First-principles data

subsurface interstitial H under the N-terminated ε-TaN(10-11) surface, 1.2 H atoms/nm², most stable site up to 2.15 Å deep by rev-vdW-DF2 => vibrational frequency of H in the fixed host (lowest of three modes) 833 cm⁻¹, vibrational frequency of H in the fixed host (middle of three modes) 1429 cm⁻¹, vibrational frequency of H in the fixed host (highest of three modes) 1622 cm⁻¹